Computed values

SCAN gives a free-standing 2D crystal of W3Se4S2 (remark: doubtful: the cell and its end members may not have kept one structure) an alloy formation energy referenced to the corresponding WS2 and WSe2 sheets of -1.501 meV atom⁻¹.
PET-OMat-S+D3(BJ) (machine-learned potential) gives the neutral In vacancy (V_In) in AlGaInP3 [Imm2] (30 atoms per supercell, pure elements as reference) a defect formation enthalpy ΔHf of 3.8 eV.
SevenNet-0 (machine-learned potential) gives Cr2Nb2CN [P4mm] (remark: without LO-TO splitting) a highest phonon wavenumber at q = 0 (without LO–TO splitting) of 588 cm-1.
MACE-MPA-0+D3(BJ) (machine-learned potential) gives BaSrHf2O6 [I-42m] an E_f of -3.6 eV/atom.
GGA-PBE gives CdCs2Cl2F2 [I4/mmm] an electron effective mass m* of 0.53 mₑ.
r²SCAN gives BeGeAs2 [Cm] a DOS near EF (about ±0.4 eV) of 0.052 states/eV per atom.
RPBE gives the neutral Zr vacancy (Vac_Zr) in C15 V2Zr [Fd-3m] (supercell size: 24 atoms) a DOS near EF (about ±0.4 eV) of 1.472 states/eV per atom.
GGA-PBE gives a (110) slab of NiMoSi [F-43m] (5.9 Å thin film) a surface formation energy of 1.7 J/m^2.
r²SCAN predicts that Ga4Sb3As [P-43m] (remark: doubtful: it includes the strain energy of another functional's geometry) has an E_f of -0.3 eV/atom.
r²SCAN+D3(BJ) predicts that a free-standing 2D crystal of ordered Zr0.5Ti0.5PCl [Pm] (layer count 3) has a mean nearest-neighbour (NN) spacing of 2.481 Å, a geometric thickness (center to center of the outermost atoms) of 15.04 Å and a mean interlayer distance of 6.005 Å.
r²SCAN predicts that the neutral Ga vacancy (V_Ga) in NbGaS2Se2 [Pm] (supercell size: 24 atoms) has a net spin magnetisation per cell of 0.998 μ_B and a largest local magnetic moment (spin contribution) of 0.215 μ_B.
TPSS gives a (100) slab of SnSrN2 [P4/nmm] (8.0 Å thin film) a valence band maximum below the vacuum level of 3.6 eV.
r²SCAN predicts that Ge substituting for In (site 2 of 2) in In2AlSb3 [P3m1] (25% Ge) has a lattice parameter a of 4.568 Å, a cell length c of 10.85 Å, a mean dopant-site bond length (CN = 4) of 2.704 Å and a per-atom volume change ΔV/V0 of -1.705 %.
PET-OMAD-S (machine-learned potential) predicts that SnSi2Ge3 [Imm2] (remark: without LO-TO splitting) has a highest phonon wavenumber at q = 0 (without LO–TO splitting) of 387 cm-1.
GGA-PBE predicts that CrS2 [I-42d] has a total magnetic moment per atom of 0.7 Bohr magnetons per atom.
PET-OMat-S (machine-learned potential) gives a (110) slab of Al2IrFe [Fm-3m] (8.3 Å thin film) a surface formation energy of 1.9 J/m^2.